Simulation summary

[PBE] PbZnS2 [P-4m2] (remark: doubtful): hole eff. mass (directional harmonic avg.) = 0.629 mₑ
[PBEsol+SOC] YAlN2 [P3m1], -1.5% biaxial strain in the (0001) plane: hole eff. mass (directional harmonic avg.) = 1.327 mₑ
[GFN1-xTB (tight binding)] 3C-silicon carbide, +2% [001] uniaxial strain, lateral dimensions fixed (remark: doubtful): hole eff. mass (directional harmonic avg.) = 0.722 mₑ [measured: unstrained SiC (3C, F-43m): hole mass = 0.45 m_e]
[PBEsol] zinc-blende cadmium telluride, (001) biaxial strain, ε∥ = +1%, ε⊥ = 0: hole eff. mass (directional harmonic avg.) = 0.127 mₑ, strain energy = 1.770 meV atom⁻¹, average in-plane normal stress (+ tensile, − compressive) = 0.857 GPa [measured: unstrained CdTe (F-43m): hole mass = 0.72 m_e]
[revPBE] hexagonal Na3Sb [P63/mmc]: hole eff. mass (directional harmonic avg.) = 0.231 mₑ
[PBEsol] AlCaSiH [No. 156], -3% biaxial strain parallel to (0001): hole eff. mass (directional harmonic avg.) = 0.297 mₑ, arithmetic mean of the Voigt and Reuss shear moduli = 43.98 GPa, Young's modulus E in the Hill approximation = 108.5 GPa, elastic constant C11 = 179.9 GPa, elastic constant C12 = 66.00 GPa
[PBEsol] T2-MgAl2C2 [P-3m1], -1.6% biaxial strain in the (11-20) plane (remark: doubtful): hole eff. mass (directional harmonic avg.) = 0.626 mₑ
[PBEsol+D3] ZnMgSe2 [No. 156]: hole eff. mass (directional harmonic avg.) = 0.355 mₑ